First-principles data

1. CdSnP$_{2}$ chalcopyrite, substitutional indium on the cadmium site (In$_\text{Cd}$): a hydrogen-like model (on r2SCAN's band mass) (remark: a hydrogen-like estimate) donor transition level below the conduction band minimum 0.01 eV, deepest defect level measured from the nearest band edge 0.01 eV
2. Cs$_{2}$CaTe$_{2}$ (Ibam): DFT-HSE06 magnetic moment 0.00 μB/atom